Calculated properties

orthorhombic CsPtS<sub>2</sub> (Cmcm)
functional: r²SCAN+rVV10
electron effective mass: 2.00 m_e

KBaCuH4 (P21/m)
functional: r²SCAN
electron effective mass: 0.77 m_e

Bi10Mo3O24 (C2)
functional: r²SCAN
electron effective mass: 3.90 m_e

tetragonal C<sub>5</sub>H<sub>4</sub>CuO<sub>4</sub> (P4<sub>1</sub>2<sub>1</sub>2)
functional: r²SCAN+rVV10
electron effective mass: 21.00 m_e

ScNbSi2O8 (I-4m2)
functional: r²SCAN
electron effective mass: 2.60 m_e

monoclinic Fr<sub>2</sub>LiF<sub>3</sub> (C2/m)
functional: r²SCAN
electron effective mass: 0.39 m_e

monoclinic V<sub>2</sub>O<sub>3</sub>F<sub>3</sub> (Cm)
functional: r²SCAN+U+rVV10
electron effective mass: 1.90 m_e

monoclinic HgCr(SeO<sub>4</sub>)<sub>2</sub> (C2/m)
functional: r²SCAN
electron effective mass: 3.00 m_e

trigonal Sn<sub>2</sub>GeTe<sub>3</sub> (P-3m1)
functional: r²SCAN+rVV10
electron effective mass: 0.13 m_e

tetragonal Ba<sub>4</sub>Sn<sub>3</sub>MoO<sub>12</sub> (I4/mmm)
functional: r²SCAN+U
electron effective mass: 10.00 m_e

rhombohedral CsPuSeS (R3m)
functional: r²SCAN+rVV10
electron effective mass: 11.00 m_e

potassium nitrate phase IV
functional: r²SCAN
electron effective mass: 9.50 m_e

monoclinic C<sub>8</sub>H<sub>16</sub>N<sub>2</sub>O<sub>4</sub> (P2<sub>1</sub>/c)
functional: r²SCAN+rVV10
electron effective mass: 18.00 m_e

trigonal PbAm<sub>3</sub>I<sub>8</sub> (P3m1)
functional: r²SCAN+rVV10
electron effective mass: 0.45 m_e

monoclinic C<sub>5</sub>H<sub>5</sub>NO<sub>3</sub>SZn (P2<sub>1</sub>/c)
functional: r²SCAN+rVV10
electron effective mass: 3.30 m_e

cubic LiRa<sub>4</sub>Sb<sub>3</sub>O<sub>12</sub> (Im-3m)
functional: r²SCAN
electron effective mass: 0.37 m_e

CoFeO(PO4) (Pnma)
functional: r²SCAN+U
electron effective mass: 29.00 m_e

monoclinic PrSbO<sub>4</sub> (P2<sub>1</sub>/c)
functional: r²SCAN
electron effective mass: 0.58 m_e

triclinic C<sub>7</sub>H<sub>7</sub>N<sub>5</sub>O<sub>3</sub> (P-1)
functional: r²SCAN+rVV10
electron effective mass: 4.10 m_e

Ag2CoGaF7 (Imma)
functional: r²SCAN+U
electron effective mass: 0.53 m_e

triclinic C<sub>20</sub>H<sub>28</sub>N<sub>4</sub>NiO<sub>14</sub> (P-1)
functional: r²SCAN+rVV10
electron effective mass: 13.00 m_e

hexagonal K<sub>3</sub>LuGe<sub>2</sub>O<sub>7</sub> (P6<sub>3</sub>/mmc)
functional: r²SCAN
electron effective mass: 0.51 m_e

C16H16N2O4 (P-1)
functional: r²SCAN+rVV10
electron effective mass: 2.60 m_e

triclinic TlGeClF<sub>6</sub> (P1)
functional: r²SCAN
electron effective mass: 0.54 m_e